compound, space group, system, measured, theory, remark, result
CaMgZnN2, P2/c, -, -, PBE, doubtful, average electronic part of the relative permittivity 6.904; polarization-averaged long-wavelength refractive index 2.628
orthorhombic WTiO4, No. 65, +2.4% [100]/[001] shear strain, -, PBE, -, mean NN distance 1.987 angstrom; min. O–1NN distance 1.969 angstrom; longest O bond length in the first coordination shell 2.030 angstrom
LiSrNb2O6, Cmmm, -, -, PBE, -, density of states within about 0.2 eV of the Fermi energy 0.187 states/eV per atom
3C-SiC, -, "+2.4% uniaxial deformation along [001], cell otherwise fixed", -, PBEsol, -, "total energy per atom referenced to zero strain 7.113 meV per atom; uniaxial stress (+ tensile, − compressive) 9.213 GPa"
skutterudite LaRu4As12, -, -, -, rSCAN, doubtful: it includes the strain energy of another functional's geometry, formation energy -0.55 eV/atom
Ta4WN5, P-6m2, -, -, rev-vdW-DF2, -, cell volume per atom 10.6 Å^3/atom
monoclinic SiO2, No. 15, uniaxial strain ε = -3% along [010], "SiO2 (amorphous): electron mass = 0.5 m_e (film, tunnelling effective mass, thermally grown thin oxide, Fowler-Nordheim tunnelling)", PBEsol, -, CBM effective mass 0.53 m₀
W3Ag, P2/m, -0.5% biaxial strain in the (001) plane, -, PBE, -, length of lattice vector a 2.687 angstrom; b-axis lattice constant 4.528 angstrom; c-axis lattice parameter 5.496 angstrom; density 16.70 g/cm³; mean NN distance 2.687 angstrom; min. Ag–1NN distance 2.687 angstrom
ZnO, P63/mmc, -, -, PBE+D4, -, energy relative to wurtzite 269.5 meV per atom
tetragonal Ba2ZrPbO6, No. 87, +1.6% equibiaxial strain in (001), -, PBEsol, -, CBM effective mass 0.37 m₀
monoclinic CoPtGeSi, No. 6, +1.5% equibiaxial strain in (001), -, PBE, -, length of lattice vector a 5.447 angstrom; b-axis lattice constant 3.581 angstrom; c-axis lattice parameter 5.974 angstrom; density 10.11 g/cm³; mean NN distance 2.392 angstrom; min. Ge–1NN distance 2.392 angstrom
monoclinic AlB2N3, No. 8, +2.4% biaxial (001) strain at constant perpendicular cell length, -, rev-vdW-DF2, -, calculated energy band gap 2.92 eV